Simulation summary

According to PET-MAD-S 1.6 (machine-learned potential), the (010) face of calcium zinc fluoride CaZnF$_{4}$ (Cmmm) (14.1 Å film) has a surface formation energy of 0.56 J/m².
At the GGA-PBE level, the (001) surface of perovskite BaZrS3 (Pnma) (3.5 Å film) (remark: doubtful: it includes the strain energy of another functional's geometry) shows a surface formation energy of 0.83 J/m².
According to RPBE, the (100) face of FeB-type HfSi (13.8 Å film) (remark: doubtful: it includes the strain energy of another functional's geometry) has a surface formation energy of 2.40 J/m².
According to r²SCAN, the (100) surface of Ba2Ni5Ge4 (C2/m) (10.8 Å film) (remark: doubtful: it includes the strain energy of another functional's geometry) has a surface formation energy of 1.05 J/m².